When monoclinic C1 Ge4 Si3 (Pm, #6) (under biaxial strain of -1.2% in the (100) plane) is calculated with PET-OMat-S (machine-learned potential) (remark: without LO-TO splitting), the highest phonon wavenumber at q = 0 (without LO–TO splitting) is 588 1/cm.

When trigonal ordered Cd$_{0.2}$Zn$_{0.8}$Te (P3m1, #156) is calculated with r2SCAN, the average volume per atom is 30 Å^3/atom.

We ran PBEsol+DMFT on NbRh2Cu (P4/mmm) and found that its maximum long-time d-shell magnetic moment in the paramagnetic phase is 0.064 μ_B, its maximum short-time (τ = 0) d-shell moment is 1.703 μ_B and its quasiparticle mass enhancement is 1.105.

We ran HSE06 on rhombohedral ordered Hg$_{0.8}$Zn$_{0.2}$S$_{0.8}$Se$_{0.2}$ (R3m, #160) and found that its formation energy from the elements is -0.4 eV per atom.

We ran PET-OMAD-S (machine-learned potential) on trigonal Al2 Pd9 Sn1 (P$\bar{3}$m1, #164) and found that its bulk elastic modulus is 173 GPa.

We ran rVV10 on rhombohedral Al1 Br1 F1 I1 (R3m, #160) (remark: doubtful) and found that its direction-averaged hole mass m$_{h}$ (harmonic mean) is 0.510 m₀.

When PdPt7Ge2 (Cm) is calculated with HSE06 (remark: doubtful), the density of states within about 0.2 eV of the Fermi energy is 0.436 states/eV per atom.

We ran PBEsol on Zn2InGa3O8 (R-3m) and found that its ε(0) is 12.

When rhombohedral ordered Cd$_{0.5}$Zn$_{0.5}$Te (R3m, #160) is calculated with GW (G0W0@HSE06), the calculated bandgap energy is 2.0 eV.

We ran r²SCAN+SOC on rhombohedral Au2 Ba1 Sn1 (R$\bar{3}$m, #166) and found that its formation energy from the elements is -0.6 eV per atom.

We ran BEEF-vdW on FeMn2Pt2Ni4 (Immm) (remark: not the ground state; doubtful: it includes the strain energy of another functional's geometry) and found that its formation energy from the elements is -0.1 eV per atom.

We ran PBEsol+D3(BJ) on triclinic Al1 Cu2 In1 O1 Se3 (P1, #1) (remark: doubtful: it includes the strain energy of another functional's geometry) and found that its formation energy from the elements is -0.6 eV per atom.